[HSE06] HgBe2Te3 in #31: computed band gap = 1.55 eV
[r²SCAN] LuMgAlO4(100) surface in #62: surface energy = 1.46 J/m2
[PBEsol] Ni3GeN in Cmcm: shear modulus = 48 GPa, Young's modulus = 133 GPa
[r²SCAN] CdSb2O6 in #150: shear modulus = 65 GPa, Young's modulus = 171 GPa
[r²SCAN] AcSCl in F-43m: volume = 29.3 Å³/atom
[r²SCAN] ordered W0.5Mo0.5B(112) surface in #109: surface energy = 2.62 J/m2
[r²SCAN] Ba5Ta24SiO66 in #1: volume = 13.4 Å³/atom
[r2SCAN+D4] GaTiTe3Cl in #164: computed band gap = 0.00 eV
[r2SCAN+rVV10] NaIr2ZnGe2 in #129: density = 9.80 g/cm³, cohesive energy = 4.67 eV/atom, states at Fermi level = 0.27 per eV per atom
[PBEsol] LiHf3NiPt2AlSn2 in Imm2: computed band gap = 0.72 eV
[r2SCAN+rVV10] Bi2Te3-type In2Te3: shear modulus = 17 GPa, Young's modulus = 43 GPa
[r2SCAN+rVV10] Cs2HfO3 in Cmcm: volume = 25.1 Å³/atom
[r2SCAN+rVV10] Li10Ca4CdSi5S20 in #23: formation energy = -1.43 eV/atom
[HSEsol] KLi2Sr4Si2Cl3 in #166: net magnetic moment = 0.00 μB/atom
[r2SCAN+rVV10] Sr3B2N4 in #221, neutral Vac_N defect (remark: unsure): change of the net moment by a vacancy = 0.00 μB
[r²SCAN] OsSi2P4 in P1: bulk modulus = 153 GPa